Ca substituting for Sc in wolframite-type ScTaO4 in P2/c (1 in 4) was studied in r2SCAN, where its lattice constant a equals 4.880 Å, its lattice constant b equals 5.716 Å, its lattice constant c equals 5.176 Å, its mean distance from the doped site to its 6 nearest neighbours equals 2.292 Å and its change in volume per atom equals 3.248 %.

Within PBE, ZrN in Immm, orthorhombic is found to have a lattice constant a of 3.248 Å, a lattice constant b of 3.251 Å, a lattice constant c of 4.598 Å, a density of 7.199 g/cm³, a mean distance to the nearest neighbour of 2.298 Å and a mean distance from N to its 6 nearest neighbours of 2.298 Å. In the lab, ZrN (fcc, Fm-3m) shows a density of 7.09 g/cm³.